F-decorated O vacancy near the interface of amorphous Al2O3 on amorphous SiO2 (a-Al2O3 side of interface 1, d = 2.1 Å) was studied in hybrid DFT (HSE06) (remark: one site in one model; this method missed its lab check), where its A_iso(27Al) of the atom with the highest spin population, q = 0 equals 760.3 MHz.